Zn$_2$Pd$_5$P in Pbam | r2SCAN | degree of elongation of the equilibrium particle shape 1 | flatness of the Wulff construction 1.119 | relative area of the most exposed facet family in the Wulff construction 17 % | weighted surface energy of the Wulff shape 1.32 J/m^2 | formation energy of a 5 nm nanoparticle -0.382 eV atom⁻¹ | sphericity of the Wulff shape 0.96
CuAsSe in Pnma | r2SCAN+rVV10 | degree of elongation of the equilibrium particle shape 1.01 | flatness of the Wulff construction 1.06 | relative area of the most exposed facet family in the Wulff construction 17 % | weighted surface energy of the Wulff shape 0.57 J/m^2 | formation energy of a 5 nm nanoparticle -0.065 eV atom⁻¹ | sphericity of the Wulff shape 0.96